Simulation summary

Task: estimate the r²SCAN result for the Σ99 (557)[1-10] symmetric tilt grain boundary in fcc Al.
Answer: minimum Al–Al separation 2.67 angstrom

Task: estimate the r²SCAN result for the Σ59 (553)[1-10] symmetric tilt grain boundary in CsCl-type NiAl.
Answer: minimum Al–Al separation 2.70 angstrom, d_min(Al-Ni) 2.27 angstrom and minimum Ni–Ni separation 2.42 angstrom

Task: estimate the r²SCAN result for the Σ33 (714)[11-2] symmetric tilt grain boundary in CsCl-type RuAl.
Answer: minimum Al–Al separation 2.54 angstrom, d_min(Al-Ru) 2.36 angstrom and minimum Ru–Ru separation 2.39 angstrom